Pt7PdGe3Si5 (Pm, no. 6), neutral silicon vacancy (VSi) (site 4 of 5), 32-atom simulation cell by MS-PBEl → electronic DOS in a window of about ±0.4 eV centered on the Fermi energy 0.233 states/eV per atom
Nb3Si2 (P4/mbm, no. 127), substitutional sodium impurity at the silicon site (NaSi), site fraction 1/12 by DFT (PBEsol) → electronic DOS in a window of about ±0.4 eV centered on the Fermi energy 0.553 states/eV per atom
Sc12TiAl3 (P4/mmm, no. 123), neutral titanium-on-aluminum antisite defect (TiAl) (site 2 of 2), 32-atom simulation cell by DFT (PBEsol) → electronic DOS in a window of about ±0.4 eV centered on the Fermi energy 1.368 states/eV per atom
Ni2Ge (P63/mmc), Pt substituting for Ni (14-fold site), 1 in 24 by MS-B86bl → electronic DOS in a window of about ±0.4 eV centered on the Fermi energy 0.560 states/eV per atom
ordered Ta0.25Nb0.75Se2 (P-3m1, no. 164) by r²SCAN+D3(BJ) → electronic DOS in a window of about ±0.4 eV centered on the Fermi energy 0.528 states/eV per atom, formation energy referenced to the P-3m1 phases of TaSe2 and NbSe2 -1.826 meV atom⁻¹
CaCu6Sb4 (P3, no. 143), neutral antimony self-interstitial (Sb_i), 33-atom simulation cell by EV93 → electronic DOS in a window of about ±0.4 eV centered on the Fermi energy 0.377 states/eV per atom
MoP (P3m1, no. 156), substitutional fluorine impurity at the phosphorus site (FP), site fraction 1/18 by hybrid DFT (HSE06) → electronic DOS in a window of about ±0.4 eV centered on the Fermi energy 0.327 states/eV per atom
MnFe3CoPd2Ni (C2/m) by BEEF-vdW → electronic DOS in a window of about ±0.4 eV centered on the Fermi energy 1.013 states/eV per atom, spin polarization near the Fermi level -44.29 %, largest single-site spin moment (m_max) 3.284 Bohr magnetons